Calculated properties

r²SCAN gives Nb2 Pt3 Ta1 (Pmma) a per-atom electron population of the occupied Ta(5d) states of 3.9, an occupied Ta 5d band centre relative to E_F of -2.93 eV, a per-atom electron population of the occupied Nb(4d) states of 4.3, an occupied Nb 4d band centre relative to E_F of -2.62 eV, a per-atom electron population of the occupied Pt(5d) states of 8.8 and an occupied Pt 5d band centre relative to E_F of -4.30 eV.
r²SCAN gives Mn6Ni16P7 (Fm-3m) a per-atom electron population of the occupied Mn(3d) states of 5.6, an occupied Mn 3d band centre relative to E_F of -3.28 eV, a per-atom electron population of the occupied Ni(3d) states of 8.9, an occupied Ni 3d band centre relative to E_F of -2.59 eV, a per-atom electron population of the occupied P(3p) states of 3.9 and an occupied P 3p band centre relative to E_F of -6.08 eV.
r²SCAN predicts that Ba2 In1 O6 Re1 (Fm-3m) has a per-atom electron population of the occupied Re(5d) states of 4.3, an occupied Re 5d band centre relative to E_F of -4.84 eV, a per-atom electron population of the occupied O(2p) states of 5.0 and an occupied O 2p band centre relative to E_F of -4.33 eV.
r²SCAN predicts that O1 Pd1 Pu1 Te2 (P4/nmm) has a per-atom electron population of the occupied Pd(4d) states of 9.2, an occupied Pd 4d band centre relative to E_F of -3.20 eV, a per-atom electron population of the occupied Pu(6d) states of 1.7, an occupied Pu 6d band centre relative to E_F of -4.64 eV, a per-atom electron population of the occupied Pu(5f) states of 5.1 and an occupied Pu 5f band centre relative to E_F of -1.50 eV.
r2SCAN+rVV10 predicts that Au1 K1 Te4 Y2 (Cmcm) has a per-atom electron population of the occupied K(3p) states of 6.0, a centre of gravity of the occupied K 3p states with respect to the top of the valence band of -14.18 eV, a per-atom electron population of the occupied Y(4d) states of 1.9, a per-atom electron population of the occupied Au(5d) states of 9.8, a centre of gravity of the occupied Au 5d states with respect to the top of the valence band of -4.29 eV and a per-atom electron population of the occupied Te(5s) states of 1.7.
r²SCAN predicts that Ag3 Au4 Zn4 (P-1) has a per-atom electron population of the occupied Ag(4d) states of 9.9, an occupied Ag 4d band centre relative to E_F of -4.92 eV, a per-atom electron population of the occupied Au(5d) states of 9.8, an occupied Au 5d band centre relative to E_F of -4.96 eV, a per-atom electron population of the occupied Zn(3d) states of 10 and an occupied Zn 3d band centre relative to E_F of -7.83 eV.
r²SCAN predicts that Be1 H6 Li4 (Cc) has a per-atom electron population of the occupied H(1s) states of 1.3 and a centre of gravity of the occupied H 1s states with respect to the top of the valence band of -1.46 eV.
r²SCAN gives TaNb3Mo8 (Immm) a per-atom electron population of the occupied Ta(5d) states of 3.8, an occupied Ta 5d band centre relative to E_F of -2.42 eV, a per-atom electron population of the occupied Nb(4d) states of 4.1, an occupied Nb 4d band centre relative to E_F of -2.40 eV, a per-atom electron population of the occupied Mo(4d) states of 5.2 and an occupied Mo 4d band centre relative to E_F of -2.47 eV.
r²SCAN predicts that NaCuPaS3 (Cmcm) has a per-atom electron population of the occupied Cu(3d) states of 9.7, a centre of gravity of the occupied Cu 3d states with respect to the top of the valence band of -3.14 eV, a per-atom electron population of the occupied Pa(6d) states of 2.5, a per-atom electron population of the occupied Pa(5f) states of 1.9, a centre of gravity of the occupied Pa 5f states with respect to the top of the valence band of -1.25 eV and a per-atom electron population of the occupied S(3p) states of 4.7.
r2SCAN+rVV10 predicts that C4H4N2O3 (P21/c) has a per-atom electron population of the occupied N(2p) states of 3.9 and a centre of gravity of the occupied N 2p states with respect to the top of the valence band of -5.92 eV.
r²SCAN gives F12 O1 Tl2 Zr3 (R-3m) a per-atom electron population of the occupied Tl(6s) states of 1.9, a centre of gravity of the occupied Tl 6s states with respect to the top of the valence band of -1.64 eV, a per-atom electron population of the occupied Tl(6p) states of 0.3, a centre of gravity of the occupied Tl 6p states with respect to the top of the valence band of -3.61 eV, a per-atom electron population of the occupied Zr(4d) states of 1.5 and a centre of gravity of the occupied Zr 4d states with respect to the top of the valence band of -4.53 eV.
r²SCAN gives F5 K1 O1 Rb2 Zr1 (I4mm) a per-atom electron population of the occupied Rb(4p) states of 6.0, a centre of gravity of the occupied Rb 4p states with respect to the top of the valence band of -9.06 eV, a per-atom electron population of the occupied K(3p) states of 6.0, a centre of gravity of the occupied K 3p states with respect to the top of the valence band of -10.62 eV, a per-atom electron population of the occupied Zr(4d) states of 1.7 and a centre of gravity of the occupied Zr 4d states with respect to the top of the valence band of -2.81 eV.